Relaxed structures from a DFT study of N on As's site at the As core of the 30° Shockley partial in BAs (F-43m)

They can include metastable forms and reference structures, such as a clean host or a free molecule. Learned potentials proposed many of the starting structures, and made any amorphous part.

The defect in the dipole's cell (As287B288N, charge +2), relaxed in r2SCAN:
576
Lattice="18.0959 -16.6167 0.8433 17.1672 16.6167 -0.6945 0 0 13.5337" pbc="T T T"
As 10.555 7.949 -0.269
As 22.319 7.949 -0.15
B 12.526 8.633 -0.171
B 24.258 8.658 -0.215
As 12.547 10.72 -0.151
B 14.552 3.094 -0.062
As 14.512 5.17 -0.118
As 20.395 5.182 -0.096
B 16.472 5.86 -0.096
B 22.335 5.883 -0.141
As 16.46 7.936 -0.109
B 18.418 8.625 -0.104
As 18.431 10.699 -0.08
B 14.523 11.397 -0.09
B 20.385 11.391 -0.099
As 18.5 2.415 -0.023
B 20.439 3.111 -0.049
As 14.578 13.475 -0.019
As 20.421 13.46 -0.035
B 16.553 14.167 0.003
As 10.763 -0.407 0.118
B 12.697 0.322 0.058
B 18.581 0.341 0.065
B 22.655 -2.408 0.225
B 10.92 -2.457 0.261
As 24.712 -5.856 0.38
B 9.022 -5.203 0.387
As 9.003 -3.137 0.37
As 26.689 -3.018 0.421
As 7.09 -5.906 0.496
B 26.684 -5.133 0.472
B 5.197 -2.469 0.605
As 5.419 -0.404 0.699
B 28.71 -2.375 0.771
B 3.465 0.333 0.813
As 34.791 -0.355 0.969
B 32.87 0.353 1.019
As 3.587 2.416 1.008
B 5.591 3.058 1.071
As 28.858 -0.295 1.157
As 5.616 5.161 1.152
B 29.117 3.187 1.297
As 29.14 5.239 1.325
B 7.587 5.852 1.32
B 25.251 5.918 1.441
As 25.236 7.97 1.446
B 9.567 8.658 1.39
As 9.627 2.372 1.494
As 27.183 2.523 1.487
As 11.556 5.167 1.494
As 23.319 5.198 1.537
As 13.513 7.944 1.536
As 21.43 2.422 1.643
B 11.59 3.085 1.564
B 23.358 3.129 1.58
As 17.461 5.174 1.605
B 13.521 5.861 1.556
B 19.411 5.863 1.595
As 19.392 7.933 1.584
B 15.479 8.628 1.578
B 21.34 8.622 1.554
As 15.495 10.707 1.604
As 21.34 10.686 1.577
B 17.459 11.393 1.62
B 21.528 0.349 1.727
As 15.558 2.411 1.654
B 17.507 3.101 1.655
As 17.505 13.47 1.686
B 19.464 14.163 1.674
B 17.761 -13.476 1.846
As 13.703 -0.362 1.779
As 19.592 -0.348 1.758
As 25.399 -0.295 1.75
B 9.809 0.317 1.786
B 15.647 0.339 1.757
As 15.802 -14.171 1.859
As 17.806 -11.402 1.912
B 19.769 -10.718 1.928
B 15.867 -7.945 1.949
As 15.849 -5.875 1.934
B 17.797 -5.186 1.924
As 11.901 -3.143 1.943
As 17.747 -3.112 1.871
B 13.825 -2.432 1.88
B 19.694 -2.422 1.87
B 13.917 -10.697 1.961
As 13.92 -8.632 1.978
As 19.784 -8.64 1.954
B 21.749 -7.956 1.995
As 21.74 -5.874 1.976
B 11.94 -5.205 1.987
B 23.702 -5.174 2.038
As 23.668 -3.094 1.965
B 25.621 -2.359 2.022
As 25.697 -8.664 2.141
B 10.014 -7.957 2.066
As 10.001 -5.896 2.066
B 8.045 -2.533 2.114
As 27.679 -5.856 2.206
B 6.116 -5.249 2.218
As 8.072 -0.551 2.229
B 27.169 0.57 2.175
As 6.124 -3.202 2.27
B 29.665 -5.195 2.373
As 29.71 -3.111 2.45
B 31.713 -2.44 2.522
As 2.428 -0.362 2.484
B 0.496 0.349 2.536
B 6.333 0.343 2.533
As 31.912 -0.353 2.694
B 30.031 0.351 2.779
As 6.556 2.397 2.801
As 30.086 2.456 2.932
B 28.167 5.93 3.034
B 8.575 3.034 3.1
B 26.21 3.287 3.138
As 8.578 5.142 3.061
As 26.206 5.293 3.13
As 10.553 7.952 3.116
B 10.552 5.853 3.152
B 22.339 5.872 3.242
As 22.317 7.935 3.233
B 12.526 8.636 3.214
B 24.262 8.624 3.17
As 12.544 10.725 3.236
As 12.61 2.402 3.3
As 24.325 2.459 3.276
B 14.564 3.1 3.326
B 20.444 3.105 3.333
As 14.518 5.175 3.267
As 20.397 5.176 3.286
B 16.475 5.862 3.289
As 16.46 7.937 3.274
B 18.416 8.623 3.279
As 18.425 10.697 3.303
B 14.52 11.4 3.298
B 20.378 11.384 3.285
As 20.41 13.457 3.344
B 18.601 0.341 3.441
B 24.361 0.368 3.39
As 18.505 2.413 3.358
As 14.569 13.478 3.372
B 16.543 14.168 3.393
As 18.719 -14.177 3.526
B 20.697 -13.487 3.545
As 10.802 -0.398 3.548
As 16.661 -0.351 3.457
As 22.474 -0.337 3.457
B 12.734 0.333 3.468
B 14.854 -13.464 3.575
As 14.885 -11.393 3.633
As 20.744 -11.411 3.618
B 16.836 -10.708 3.613
As 16.845 -8.634 3.636
B 18.8 -7.949 3.64
As 18.785 -5.874 3.626
B 14.866 -5.189 3.625
B 20.741 -5.188 3.648
As 14.818 -3.119 3.574
As 20.693 -3.113 3.588
B 10.918 -2.463 3.634
B 16.756 -2.424 3.55
B 22.641 -2.408 3.611
B 22.722 -10.74 3.677
As 10.999 -8.636 3.739
As 22.74 -8.648 3.7
B 12.943 -7.949 3.681
As 12.926 -5.887 3.668
B 24.71 -7.954 3.799
As 24.714 -5.856 3.763
B 9.027 -5.253 3.79
As 9.016 -3.204 3.805
As 26.705 -3.032 3.798
As 7.086 -5.938 3.885
B 26.69 -5.139 3.852
B 5.189 -2.472 3.994
B 27.23 0.566 4.002
B 28.738 -2.392 4.134
As 5.277 -0.384 4.14
B 3.382 0.347 4.204
As 34.768 -0.354 4.374
As 28.992 -0.317 4.42
B 32.839 0.353 4.427
As 3.558 2.432 4.394
B 5.555 3.114 4.471
As 5.599 5.191 4.546
B 29.136 3.196 4.647
As 27.214 2.516 4.72
As 29.145 5.246 4.699
B 7.583 5.855 4.706
B 9.566 8.662 4.776
As 9.621 2.354 4.887
B 11.59 3.08 4.949
As 11.555 5.165 4.878
As 23.316 5.196 4.931
B 13.521 5.86 4.94
B 25.249 5.913 4.855
As 13.513 7.942 4.92
As 25.237 7.961 4.853
B 21.338 8.617 4.937
As 25.524 -0.28 5.011
As 15.57 2.413 5.038
As 21.425 2.421 5.036
B 17.514 3.102 5.039
B 23.352 3.128 4.973
As 17.464 5.175 4.989
B 19.412 5.862 4.978
As 19.391 7.931 4.967
B 15.479 8.625 4.962
As 15.495 10.703 4.987
As 21.335 10.679 4.959
B 17.457 11.39 5.004
B 15.679 0.341 5.135
B 21.507 0.347 5.136
As 17.502 13.465 5.068
B 19.457 14.161 5.058
As 15.794 -14.171 5.249
B 17.754 -13.475 5.234
As 13.754 -0.361 5.161
As 19.579 -0.349 5.161
B 9.803 0.297 5.24
As 17.803 -11.401 5.296
B 13.921 -10.695 5.341
B 19.766 -10.715 5.312
As 19.784 -8.637 5.337
B 15.868 -7.945 5.333
As 15.849 -5.874 5.319
B 17.796 -5.186 5.309
As 11.912 -3.145 5.324
As 17.746 -3.113 5.257
As 23.681 -3.081 5.343
B 13.837 -2.432 5.258
B 19.691 -2.423 5.257
As 13.921 -8.631 5.362
B 21.75 -7.953 5.378
As 21.744 -5.869 5.358
B 11.945 -5.214 5.366
B 23.709 -5.167 5.419
B 25.647 -2.346 5.385
As 25.696 -8.66 5.525
B 10.021 -7.984 5.451
As 10.017 -5.937 5.454
B 8.043 -2.573 5.54
As 27.676 -5.852 5.594
B 6.109 -5.26 5.598
As 6.113 -3.21 5.649
B 29.659 -5.188 5.763
As 29.697 -3.1 5.846
B 31.694 -2.432 5.915
As 8.032 -0.563 5.867
As 2.397 -0.361 5.875
B 6.224 0.333 5.853
B 0.49 0.352 5.923
As 31.82 -0.339 6.111
B 29.864 0.384 6.202
As 6.529 2.395 6.17
As 30.037 2.47 6.323
As 8.572 5.139 6.444
B 28.174 5.913 6.421
B 8.567 3.03 6.483
B 26.27 3.118 6.512
As 26.24 5.203 6.511
B 10.549 5.85 6.535
As 10.552 7.95 6.499
B 22.333 5.874 6.627
As 22.315 7.937 6.617
B 12.526 8.633 6.597
B 24.256 8.637 6.553
As 12.546 10.72 6.618
B 24.511 0.379 6.739
As 12.621 2.403 6.683
As 18.501 2.413 6.745
As 24.347 2.441 6.653
B 14.57 3.103 6.709
B 20.438 3.108 6.719
As 14.521 5.177 6.651
As 20.393 5.178 6.672
B 16.477 5.863 6.673
As 16.461 7.938 6.659
B 18.416 8.623 6.664
As 18.424 10.696 6.688
B 14.522 11.398 6.679
B 20.375 11.381 6.668
As 20.403 13.454 6.725
As 22.554 -0.337 6.818
B 12.793 0.331 6.841
B 18.584 0.34 6.833
As 14.575 13.476 6.751
B 16.548 14.168 6.774
As 18.715 -14.174 6.912
B 20.685 -13.477 6.935
B 16.754 -2.424 6.935
As 10.903 -0.384 6.91
As 16.65 -0.352 6.854
B 14.832 -13.471 6.965
As 14.877 -11.396 7.019
As 20.739 -11.403 7.005
B 16.832 -10.711 6.999
As 16.844 -8.636 7.021
B 18.801 -7.95 7.026
As 18.787 -5.873 7.01
B 14.864 -5.19 7.01
B 20.744 -5.187 7.031
As 14.818 -3.119 6.961
As 20.7 -3.109 6.97
B 10.938 -2.472 7.018
B 22.655 -2.409 6.991
B 22.713 -10.724 7.069
As 10.996 -8.643 7.134
As 22.736 -8.64 7.089
B 12.942 -7.954 7.066
As 12.924 -5.889 7.056
As 24.712 -5.853 7.148
B 24.708 -7.952 7.184
B 9.05 -5.3 7.168
B 26.684 -5.132 7.24
As 9.05 -3.28 7.16
As 26.69 -3.017 7.188
As 7.089 -5.936 7.263
B 5.175 -2.475 7.372
B 28.711 -2.375 7.539
As 5.227 -0.374 7.509
B 3.346 0.352 7.596
As 34.783 -0.355 7.748
B 32.865 0.353 7.794
As 3.549 2.434 7.779
As 28.861 -0.294 7.925
B 5.549 3.109 7.852
As 5.597 5.187 7.929
B 29.118 3.187 8.066
As 29.14 5.241 8.096
B 7.58 5.851 8.09
B 25.251 5.917 8.212
As 25.237 7.969 8.22
B 9.566 8.658 8.158
As 9.638 2.362 8.264
As 27.184 2.524 8.255
B 11.597 3.085 8.33
B 23.358 3.128 8.349
As 11.558 5.167 8.261
As 23.319 5.198 8.307
B 13.522 5.862 8.323
As 13.513 7.944 8.305
B 15.479 8.628 8.347
B 21.341 8.622 8.321
As 21.343 10.685 8.34
As 15.563 2.411 8.428
As 21.43 2.422 8.411
B 17.51 3.102 8.426
As 17.463 5.174 8.374
B 19.411 5.863 8.364
As 19.393 7.934 8.351
As 15.495 10.707 8.373
B 17.459 11.393 8.39
B 19.463 14.163 8.443
As 8.087 -0.561 8.473
As 19.592 -0.348 8.528
As 25.399 -0.294 8.518
B 15.661 0.338 8.54
B 21.528 0.349 8.496
As 17.505 13.469 8.455
As 15.8 -14.171 8.63
B 17.758 -13.475 8.62
As 17.748 -3.112 8.64
B 13.835 -2.434 8.649
B 19.694 -2.422 8.638
As 13.726 -0.362 8.573
B 9.894 0.308 8.559
As 17.804 -11.401 8.682
B 13.917 -10.697 8.729
B 19.767 -10.716 8.701
As 13.92 -8.632 8.748
As 19.783 -8.638 8.724
B 15.868 -7.945 8.717
As 15.849 -5.874 8.703
As 21.74 -5.873 8.746
B 17.797 -5.186 8.692
As 11.914 -3.143 8.709
As 23.668 -3.093 8.733
B 21.748 -7.955 8.768
B 11.944 -5.208 8.756
B 23.702 -5.174 8.806
B 8.07 -2.56 8.831
B 25.621 -2.359 8.79
As 25.695 -8.663 8.908
B 10.019 -7.965 8.851
As 10.009 -5.909 8.861
B 27.17 0.57 8.942
As 27.679 -5.856 8.975
B 6.12 -5.253 8.975
As 6.135 -3.205 9.009
B 29.664 -5.195 9.141
As 29.71 -3.112 9.219
B 6.353 0.31 9.156
B 31.713 -2.44 9.292
As 2.42 -0.363 9.284
B 0.492 0.348 9.329
As 31.912 -0.354 9.468
As 6.552 2.375 9.526
B 30.031 0.35 9.551
As 30.086 2.456 9.702
As 8.572 5.13 9.824
B 28.167 5.932 9.808
B 8.558 3.017 9.86
B 26.21 3.288 9.907
As 26.207 5.295 9.901
B 10.544 5.843 9.917
As 10.551 7.946 9.884
B 24.266 8.642 9.939
As 24.325 2.46 10.044
As 14.513 5.17 10.035
B 22.342 5.879 10.011
As 16.461 7.937 10.042
As 22.322 7.946 10.001
B 12.523 8.632 9.982
B 18.418 8.626 10.047
As 12.543 10.722 10.005
B 20.387 11.39 10.048
As 12.597 2.389 10.07
As 18.507 2.415 10.128
B 14.554 3.094 10.095
B 20.446 3.108 10.102
As 20.4 5.181 10.054
B 16.472 5.861 10.057
As 18.432 10.7 10.07
B 14.52 11.398 10.066
As 14.572 13.477 10.142
As 20.43 13.459 10.102
As 16.663 -0.35 10.236
As 22.475 -0.337 10.225
B 18.602 0.341 10.214
B 24.362 0.368 10.157
B 16.548 14.167 10.163
As 18.718 -14.177 10.303
B 14.854 -13.465 10.346
B 20.695 -13.486 10.329
As 14.819 -3.117 10.347
B 16.756 -2.423 10.321
As 10.739 -0.403 10.331
B 12.693 0.323 10.253
As 14.885 -11.393 10.403
As 20.743 -11.411 10.395
B 16.836 -10.708 10.383
As 16.845 -8.634 10.405
B 18.8 -7.949 10.41
As 12.926 -5.882 10.44
As 18.785 -5.874 10.395
B 14.866 -5.188 10.395
B 20.74 -5.187 10.417
As 20.693 -3.113 10.356
B 10.922 -2.458 10.388
B 22.641 -2.408 10.379
B 22.721 -10.741 10.462
As 22.739 -8.65 10.477
As 10.999 -8.634 10.519
B 12.943 -7.946 10.451
As 24.714 -5.856 10.53
B 24.709 -7.955 10.568
As 7.093 -5.912 10.649
B 9.017 -5.191 10.57
B 26.69 -5.139 10.62
As 9 -3.105 10.566
As 26.704 -3.032 10.565
B 5.212 -2.474 10.734
B 27.23 0.565 10.77
B 28.737 -2.392 10.901
As 5.434 -0.411 10.873
B 3.486 0.331 10.975
As 34.774 -0.357 11.154
As 28.99 -0.318 11.188
B 32.844 0.352 11.205
As 3.591 2.415 11.165
B 5.596 3.056 11.247
As 5.617 5.156 11.32
B 29.136 3.195 11.415
As 27.215 2.516 11.488
As 29.146 5.243 11.468
B 7.588 5.85 11.473
B 9.565 8.659 11.543
As 9.538 2.264 11.649
As 11.529 5.13 11.644
B 25.25 5.923 11.623
As 25.236 7.975 11.621
B 11.542 3.02 11.712
B 23.353 3.132 11.74
As 23.318 5.201 11.698
B 13.505 5.84 11.705
B 19.416 5.87 11.745
As 13.505 7.93 11.687
As 19.4 7.944 11.733
B 15.475 8.619 11.729
B 21.352 8.642 11.703
As 21.362 10.717 11.724
As 25.524 -0.28 11.778
As 15.562 2.412 11.806
As 21.427 2.423 11.803
B 17.511 3.103 11.806
As 17.465 5.178 11.756
As 15.496 10.7 11.754
B 17.462 11.39 11.771
As 17.516 13.466 11.835
B 19.481 14.16 11.819
As 13.721 -0.36 11.935
As 19.582 -0.348 11.93
B 15.659 0.339 11.908
B 21.509 0.348 11.904
As 15.796 -14.172 12.021
B 17.757 -13.477 12.008
As 17.746 -3.112 12.026
B 13.826 -2.431 12.03
B 19.691 -2.422 12.025
B 9.424 0.107 12.026
As 17.804 -11.402 12.067
B 13.92 -10.693 12.109
B 19.768 -10.717 12.085
As 13.922 -8.63 12.13
As 19.785 -8.638 12.107
B 15.868 -7.943 12.101
As 15.849 -5.873 12.088
As 21.744 -5.87 12.127
B 11.94 -5.199 12.137
B 17.796 -5.185 12.077
As 11.899 -3.133 12.088
As 23.681 -3.082 12.11
B 10.016 -7.955 12.225
B 21.751 -7.954 12.15
As 10.002 -5.894 12.223
B 23.709 -5.168 12.187
B 25.646 -2.346 12.152
As 25.697 -8.665 12.29
B 8.048 -2.148 12.282
N 8.075 -0.593 12.305
As 27.676 -5.854 12.36
B 6.15 -5.195 12.362
As 6.17 -3.114 12.409
B 29.658 -5.189 12.53
B 6.736 0.121 12.54
As 29.697 -3.102 12.613
As 2.47 -0.372 12.635
B 31.694 -2.433 12.682
B 0.536 0.347 12.694
As 31.817 -0.34 12.879
As 6.636 2.297 12.928
B 29.862 0.383 12.969
As 30.037 2.468 13.09
B 8.579 3.053 13.245
As 8.583 5.144 13.208
B 28.173 5.917 13.185
B 26.27 3.119 13.278
As 26.241 5.205 13.276
B 10.55 5.851 13.301
As 12.594 2.389 13.444
As 24.348 2.442 13.419
B 24.511 0.38 13.505
As 16.646 -0.351 13.616
As 22.556 -0.337 13.585
As 18.733 -14.178 13.679
B 14.831 -13.471 13.731
B 20.708 -13.492 13.702
As 14.812 -3.118 13.728
As 20.7 -3.108 13.737
B 16.749 -2.424 13.703
As 14.877 -11.397 13.786
As 20.75 -11.414 13.773
B 16.831 -10.711 13.766
B 22.725 -10.742 13.834
As 16.844 -8.635 13.788
B 12.94 -7.949 13.832
B 18.801 -7.949 13.792
As 12.92 -5.884 13.821
As 18.787 -5.873 13.776
B 14.862 -5.189 13.777
B 20.744 -5.185 13.798
As 22.741 -8.651 13.855
As 10.994 -8.64 13.894
B 24.71 -7.955 13.949
